Formula	System	Method	Remark	Transition-state energy relative to the separated reactants [eV]
bare W(110)	reaction [C4H9S]* + Si2Cl6 → Cl* + [C4H9S]Si(SiCl3)Cl2 at a full inhibitor layer of butanethiol (bound by BuSH → C4H9S* + ½ H2; 6.1 per nm²), less one molecule per cell,, 1.48 nm² cell	optB88-vdW//r²SCAN+rVV10	not checked against measurements; from a constrained structure, not a true saddle; the reference layer relaxed to a lower form; the top may be a constrained point on the way into the layer	1.14